Simulation summary

PET-OMat-S (machine-learned potential) run on KLiSnN2 (P-4m2), +1% biaxial strain parallel to (100), zero out-of-plane strain finished: lowest zone-center optical phonon frequency (negative if imaginary) = 82.35 cm-1
PBE+D3(BJ) run on nitratine (NaNO3) (R-3c), +1.5% biaxial strain in the (0001) plane, other dimensions held finished: computed lowest direct bandgap = 3.066 eV